First-principles data

Calculations on ordered InGa₀.₅Al₀.₅O₃ (P-6m2, hexagonal) (biaxially strained by -3% in the (0001) plane) with HSE06@PBE yield a calculated band gap of 3.42 eV. As measured, unstrained InGaO3 (β-Ga2O3 type, C2/m) has a band gap of 3.3 eV (approximate). With LDA, we obtain for InGaO₃ (P6₃/mmc, hexagonal) (biaxially strained by +0.8% in the (0001) plane) a calculated band gap of 1.66 eV. Calculations on ordered PtSe₁.₇₅Te₀.₂₅ (Cm, monoclinic) with r²SCAN+D3(BJ) yield a calculated band gap of 0.00 eV. With PBE, we obtain for Ga₇P₄Sb₃ (Cm, monoclinic) (Cm-ordered, unlike-pair fraction 33%) a calculated band gap of 0.20 eV. When Au2Pb (Fd-3m) is measured, the band gap is 0 eV (a metal, no gap). Calculations on Au₂Pb (Fd-3m, cubic) with HSE06+D3(BJ) yield a calculated band gap of 0.00 eV. Calculations on LaAgOSe (I4₁md, tetragonal) with PBEsol yield a calculated band gap of 0.64 eV. With HSE06@PBE, we obtain for Li2TaNbO6 (R-3) (at 8 GPa) a calculated band gap of 4.87 eV. With LDA (VWN), we obtain for MoPtSe₄ (P-6m2, hexagonal) (P = 1.5 GPa) a calculated band gap of 0.00 eV. Calculations on a two-dimensional (2D) nanosheet of RuPO₃ with PBEsol yield a calculated band gap of 0.00 eV. With PBEsol+D3(BJ), we obtain for ordered HgS₀.₁Se₀.₈Te₀.₁ (Cm, monoclinic) a calculated band gap of 0.00 eV. With PBEsol, we obtain for double perovskite La₂CrFeO₆ (R-3, rhombohedral) (uniaxially strained by +1.5% along [1-100]) a calculated band gap of 0.33 eV. Calculations on PbGe₉ (Imm2, orthorhombic) (uniaxially strained by -1.5% along [100]) with PBEsol+SOC yield a calculated band gap of 0.00 eV. With r2SCAN, we obtain for ordered SnSe₁.₅Te₀.₅ (P3m1, trigonal) a calculated band gap of 0.00 eV. With TPSS, we obtain for a two-dimensional (2D) nanosheet of As₂S₃ a calculated band gap of 1.13 eV. With HSEsol, we obtain for Li₃BiO₄ (Pmn2₁, orthorhombic) a calculated band gap of 2.76 eV. With MS2, we obtain for Ag₃Pt (Pm-3m, cubic) a calculated band gap of 0.00 eV.